{"compound": "Hf2Zr3Se10", "space_group": "C2/m", "method": "r2SCAN+D3(BJ)", "remark": "doubtful", "electron effective mass m* [m₀]": 0.52}
{"compound": "monoclinic NaZn₂AlSeS₃", "space_group": "#8", "method": "DFT (PBEsol)", "electron effective mass m* [m₀]": 0.20}
{"compound": "CdSnZnO3", "space_group": "P21/m", "method": "DFT-LDA", "electron effective mass m* [m₀]": 0.51}
{"compound": "monoclinic MnPtS₄", "space_group": "#10", "method": "SCAN+rVV10", "electron effective mass m* [m₀]": 0.42}
{"compound": "monoclinic K₄AuCuAsP", "space_group": "#8", "method": "MS1", "electron effective mass m* [m₀]": 0.37}
{"compound": "cubic Rb₂MgCdF₆", "space_group": "#225", "method": "r2SCAN+D3(BJ)-ATM", "electron effective mass m* [m₀]": 0.54}
{"compound": "monoclinic InSiS₃", "space_group": "#12", "system": "2D form, layer count 1", "method": "r2SCAN+rVV10", "electron effective mass m* [m₀]": 0.52}
{"compound": "Sc2BiSbO8", "space_group": "Immm", "method": "mTASK", "electron effective mass m* [m₀]": 0.37}
{"compound": "tetragonal Na₂TlPO₄", "space_group": "#121", "method": "DFT (PBEsol)", "electron effective mass m* [m₀]": 0.65}
{"compound": "monoclinic magnesium metagermanate (MgGeO₃)", "space_group": "#8", "method": "DFT (PBEsol)", "electron effective mass m* [m₀]": 0.23}
{"compound": "Ag2In2STe2Se", "space_group": "C2", "method": "r2SCAN meta-GGA", "electron effective mass m* [m₀]": 0.08}
{"compound": "monoclinic InRhF₆", "space_group": "#12", "system": "2D form, layer count 1", "method": "optB88-vdW", "electron effective mass m* [m₀]": 1.55}
{"compound": "hexagonal CaPtO₃", "space_group": "#182", "method": "optB88-vdW", "remark": "doubtful", "electron effective mass m* [m₀]": 1.76}
{"compound": "Mo2STe3", "space_group": "Pmn21", "method": "r2SCAN+rVV10", "electron effective mass m* [m₀]": 0.61}
{"compound": "monoclinic GaAlB₂P₄", "space_group": "#8", "method": "r2SCAN meta-GGA", "electron effective mass m* [m₀]": 0.37}
{"compound": "monoclinic SrPb₃Zr₄Se₁₂", "space_group": "#6", "method": "r2SCAN meta-GGA", "electron effective mass m* [m₀]": 0.75}
{"compound": "monoclinic Mo₄S₅Se₂Te", "space_group": "#6", "system": "2D form, 2 ML", "method": "r2SCAN+D3(BJ)", "electron effective mass m* [m₀]": 0.52}
{"compound": "monoclinic Cu₄AlGa₃O₈", "space_group": "#12", "method": "r2SCAN meta-GGA", "electron effective mass m* [m₀]": 0.52}
{"compound": "CsKZn2SbP", "space_group": "C2/m", "method": "r2SCAN meta-GGA", "remark": "doubtful", "electron effective mass m* [m₀]": 0.47}
{"compound": "CuGa2AsTe2", "space_group": "I-4m2", "method": "r2SCAN meta-GGA", "electron effective mass m* [m₀]": 0.04}
{"compound": "CdSnO3", "space_group": "P21/m", "method": "HSEsol", "electron effective mass m* [m₀]": 0.25}
{"compound": "orthorhombic CaMgGe₄O₁₀", "space_group": "#26", "method": "r2SCAN meta-GGA", "electron effective mass m* [m₀]": 0.33}
{"compound": "rhombohedral AuCoS₂", "space_group": "#166", "method": "LDA+U", "remark": "doubtful: the gap is so narrow that the bands may be inverted", "electron effective mass m* [m₀]": 0.47}
{"compound": "Ba5Se3STe", "space_group": "Cm", "method": "r2SCAN meta-GGA", "remark": "doubtful", "electron effective mass m* [m₀]": 0.42}